Calculated properties

Crystal & System & Theory & Remark & Activation barrier with respect to the separately adsorbed reactants [eV] \\
\hline
reaction Rh(EtCp)(chd)* + O* → Rh(cyclo[CH2CHCHCHCHCH])(EtCp)* + OH* on Rh(211) precovered with 7.9 O per nm² & 1.78 nm² cell, chd: 1,3-cyclohexadiene & rev-vdW-DF2 & this method missed its lab check on clean surfaces' barriers; the layer rearranges into a higher form than its reference, and a lower one may exist; an adsorbate's ring lies on the surface, and has nearly left its metal; the surface itself rearranges; the barrier may be too low, as DFT didn't follow the whole path & 0.48 \\
the reaction CHC* + O* → C2* + OH* on Ir(100) & - & rev-vdW-DF2 & this method missed its lab check & 1.20 \\